Calculated properties

| formula | symmetry | functional | result |
|---|---|---|---|
| La2Mn3Si5 | P-1 | r²SCAN | Bader partial charge averaged over La sites 1.43 e; Bader partial charge averaged over Mn sites 0.25 e; Bader partial charge averaged over Si sites -0.72 e |
| K2SrBr2Cl2 | C2/m | r2SCAN+rVV10 | splitting of the top two valence bands 0.00 eV |
| Na2LiRhH4 | Cmcm | r²SCAN | E_form -0.4 eV atom⁻¹ |
| Ba2GaSbN | P21/m | r2SCAN+rVV10 | d_NN(Ga–N) 1.87 Å; d_NN(Ba–N) 2.63 Å; d_NN(Ga–Sb) 2.68 Å |
| CaRh4As2 | P42/mnm | r²SCAN | average Bader volume of Ca 12.8 Å3; average Bader volume of Rh 16.8 Å3; average Bader volume of As 16.8 Å3 |
| Y6AuTe2 | Pnma | r2SCAN+rVV10 | magnetic moment per atom 0.1 Bohr magnetons per atom |
| CrTi3Sb2(PO4)6 | P1 | r2SCAN+U | d_NN(P–O) 1.49 Å; d_NN(Cr–O) 1.88 Å; d_NN(Ti–O) 1.90 Å; d_NN(Sb–O) 2.06 Å |
| Y3Ni4Sn4 | Immm | r²SCAN | bare Drude plasma energy 3.80 eV; minimum unscreened ħω_p over polarizations 2.76 eV; lowest plasmon energy ħω_pl 14.29 eV; plasmonic figure of merit −ε′/ε″ at 633 nm 0.28; absorptance averaged over the solar spectrum in the opaque limit 45 %; visible light transmittance of a 10 nm film 45 % |
| Ti2RuZn | P4/mmm | r²SCAN | average interband ε₂ between 800 and 2500 nm 31 |
| BaAl4O7 | Pmn21 | r²SCAN | electron mass parallel to the a-axis 0.42 m_e; m_e* along c 0.43 m_e; electron effective mass along the b axis 0.43 m_e |
| Pt3Ga5Si | C2/c | r²SCAN | Si 3p electron count per atom (filled states) 2.6; centre of gravity of the occupied Si 3p states with respect to the Fermi energy -4.08 eV |
| MnAu3 | P63/mmc | r²SCAN | mean atomic volume 17 Å3/atom |
| Ta3Nb3Ir2 | Pmm2 | r²SCAN | mean atomic volume 17 Å3/atom |
| La4Ga3Si | Pmm2 | r²SCAN | d_NN(Ga–Si) 2.59 Å; shortest Ga–Ga distance 2.61 Å; d_NN(La–Ga) 3.21 Å; d_NN(La–Si) 3.22 Å |
| Sr4MnPdO8 | Cmmm | r²SCAN | average on-site plus induced spin moment μ_s per Mn 3.1 μB |
| Zn3InGaO6 | R3m | r²SCAN | magnitude of the Ga quadrupole coupling constant 19.6 MHz; highest nuclear quadrupole resonance frequency of gallium 9.82 MHz |
| Ag2WS4 | P-42m | r2SCAN+rVV10 shifted to the HSE06 gap | ordinary-ray index of refraction at a wavelength of 589 nm 2.73; index of refraction for c-polarized light (589 nm) 2.76 |
| Ag3Zn2Al | Cmmm | r²SCAN | interband contribution to ε_2 at 3 eV 13; interband contribution to ε_2 at 5 eV 2.4 |
| Ba6Ge2O | P21/c | r²SCAN | Bader partial charge averaged over Ba sites 1.06 e; Bader partial charge averaged over Ge sites -2.18 e; Bader partial charge averaged over O sites -1.49 e |
| cubic PbMn7O12 | - | r2SCAN+U | reflectance at 450 nm 14 %; reflectance at 550 nm 18 %; reflectance at 633 nm 19 %; reflectance at 650 nm 18 % |
| Mn2UNpO8 | Cmmm | HSE06 | calculated band gap 1.3 eV |
| Y2W2C3 | C2/m | r²SCAN | reflectance at 450 nm 35 %; reflectance at 550 nm 43 %; reflectance at 633 nm 50 %; reflectance at 650 nm 51 % |
| NH4La(C2O4)(SO4)·H2O | P21/c | r2SCAN+rVV10 shifted to the HSE06 gap | direct optical absorption onset E_onset at 1 μm⁻¹ 5.38 eV; calculated blueshift of the absorption onset from the bandgap 0.14 eV; direct optical absorption onset E_onset at 10 μm⁻¹ 6.59 eV; linear absorption coefficient (direct transitions, 589 nm) 0.00 per μm; ideal solar conversion efficiency of a 0.5 micron thick PV cell without phonon-assisted absorption 0.0 % |
| β-ZrSi | Cmcm | r²SCAN | CIE L* 74; CIELAB a* 2; CIELAB b* (+ yellow, − blue) 2; chroma (C*_ab) 2 |